{"compound": "Sc4ZrN5", "space_group": "I4/m", "system": "spin-orbit: if heavy", "method": "r2SCAN with the coupling to phonons", "electronic heat capacity coefficient calculated with r2SCAN, after any correction for spin-orbit interaction [mJ/(mol K²)]": 4.18}